Computed values

[ωB97M-V//ωB97X-D3(BJ)] Sn(OH)⁻ + Cl dissociation channel of electron attachment to an isolated SnCl(OH) molecule (remark: not checked against measurements): thermodynamic threshold energy at 0 K = 3.36 eV
[CCSD(T)//ωB97X-D3(BJ)] the gas-phase ion-pair formation e⁻ + IMe → C4H5N2⁻ (SMILES C[N+]1=[C-][N]C=C1) + CH3⁺ + e⁻, parent molecule: 1,3-dimethylimidazol-2-ylidene (remark: not checked against measurements): thermodynamic threshold energy at 0 K = 11.25 eV
[PBE0-D3(BJ)//ωB97X-D3(BJ)] gas-phase dissociative electron attachment e⁻ + AlHMe2 → AlMe2⁻ + H (remark: not checked against measurements): thermodynamic threshold energy at 0 K = 2.63 eV
[ωB97M-V//ωB97X-D3(BJ)] e + Au(C2H4) → C2H4+ + Au- + e (ion-pair production, gas phase) (remark: not checked against measurements): thermodynamic threshold energy at 0 K = 8.81 eV
[ωB97M-V//ωB97X-D3(BJ)] ZrFCl⁻ + F dissociation channel of electron attachment to an isolated ZrF2Cl molecule (remark: not checked against measurements; a ground state's spin is unsure): thermodynamic threshold energy at 0 K = 5.56 eV
[PBE0-D3(BJ)//ωB97X-D3(BJ)] gas-phase ion-pair formation e⁻ + BH2(vinyl) → BH(vinyl)⁺ + H⁻ + e⁻ (remark: not checked against measurements): thermodynamic threshold energy at 0 K = 10.68 eV
[r2SCAN-D4//ωB97X-D3(BJ)] dissociative electron ionisation of isolated SnFI2 to SnI2⁺ + F + 2e⁻ (cation rearranged) (remark: not checked against measurements): thermodynamic threshold energy at 0 K = 11.98 eV
[r2SCAN-D4//ωB97X-D3(BJ)] gas-phase dissociative electron attachment e⁻ + MoCl(NCMe)2 → MoCl(NCMe)⁻ + MeCN, NCMe: acetonitrile (remark: not checked against measurements): thermodynamic threshold energy at 0 K = -0.57 eV
[CCSD(T)//ωB97X-D3(BJ)] electron-impact dissociative attachment of CrO2Cl2 gas forming CrOCl2 and O⁻ (remark: not checked against measurements; some of this molecule's thresholds have a large triples correction): thermodynamic threshold energy at 0 K = 3.07 eV
[B2GP-PLYP-D3(BJ)//ωB97X-D3(BJ)] the gas-phase ion-pair formation e⁻ + ZrS2 → ZrS⁺ + S⁻ + e⁻ (remark: not checked against measurements): thermodynamic threshold energy at 0 K = 10.01 eV
[PBE0-D3(BJ)//ωB97X-D3(BJ)] H⁺ fragment ion production via e⁻ + BH3(AsH3) → BH2(AsH3) + H⁺ + 2e⁻ in the gas phase (remark: not checked against measurements): thermodynamic threshold energy at 0 K = 17.53 eV
[ωB97M-V//ωB97X-D3(BJ)] the gas-phase dissociative electron attachment e⁻ + Nb(NEt2)2 → Nb(NEt2)⁻ + NEt2 (remark: not checked against measurements): thermodynamic threshold energy at 0 K = 3.06 eV
[PBE0-D3(BJ)//ωB97X-D3(BJ)] gas-phase dissociative ionization e⁻ + (CH2SiH3)2 → CH2SiH3⁺ (rearranged) + CH2SiH3 + 2 e⁻, parent molecule: 1,4-disilabutane (remark: not checked against measurements): thermodynamic threshold energy at 0 K = 10.44 eV
[PBE0-D3(BJ)//ωB97X-D3(BJ)] O⁺ fragment ion production via e⁻ + CoOCl → CoCl + O⁺ + 2e⁻ in the gas phase (remark: not checked against measurements): thermodynamic threshold energy at 0 K = 17.98 eV
[CCSD(T)//ωB97X-D3(BJ)] gas-phase dissociative electron attachment e⁻ + MoEtCl → MoEt + Cl⁻ (remark: not checked against measurements): thermodynamic threshold energy at 0 K = 0.90 eV
[CCSD(T)//ωB97X-D3(BJ)] electron-impact dissociative attachment of SiF3Cl gas forming SiF2Cl and F⁻ (remark: not checked against measurements): thermodynamic threshold energy at 0 K = 3.63 eV
[r2SCAN-D4//ωB97X-D3(BJ)] gas-phase dissociative electron attachment e⁻ + Se(vinyl)Cl → SeCl + C2H3⁻ (remark: not checked against measurements): thermodynamic threshold energy at 0 K = 2.43 eV
[B2GP-PLYP-D3(BJ)//ωB97X-D3(BJ)] the gas-phase dissociative ionization e⁻ + CuCl(C2H4) → Cu(C2H4) + Cl⁺ + 2 e⁻ (remark: not checked against measurements): thermodynamic threshold energy at 0 K = 18.07 eV
[B2GP-PLYP-D3(BJ)//ωB97X-D3(BJ)] the gas-phase ion-pair formation e⁻ + SnH3(iPr) → SnH3⁻ + iPr⁺ + e⁻ (remark: not checked against measurements): thermodynamic threshold energy at 0 K = 8.10 eV
[r2SCAN-D4//ωB97X-D3(BJ)] the gas-phase dissociative electron attachment e⁻ + Sn(OtBu)2 → Sn(OtBu) + OtBu⁻ (remark: not checked against measurements): thermodynamic threshold energy at 0 K = 1.72 eV
[ωB97M-V//ωB97X-D3(BJ)] Cl⁺ fragment ion production via e⁻ + MgCl(NH2) → Mg(NH2) + Cl⁺ + 2e⁻ in the gas phase (remark: not checked against measurements): thermodynamic threshold energy at 0 K = 17.93 eV
[PBE0-D3(BJ)//ωB97X-D3(BJ)] O⁺ fragment ion production via e⁻ + AsO2(OH) → AsO(OH) + O⁺ + 2e⁻ in the gas phase (remark: not checked against measurements): thermodynamic threshold energy at 0 K = 16.64 eV
[r2SCAN-D4//ωB97X-D3(BJ)] gas-phase dissociative ionization e⁻ + GaMe2(NHtBu) → GaMe2⁺ + NHtBu + 2 e⁻ (remark: not checked against measurements): thermodynamic threshold energy at 0 K = 9.48 eV
[PBE0-D3(BJ)//ωB97X-D3(BJ)] gas-phase dissociative ionization e⁻ + Zn(allyl)Me → ZnMe⁺ + allyl + 2 e⁻ (remark: not checked against measurements): thermodynamic threshold energy at 0 K = 9.62 eV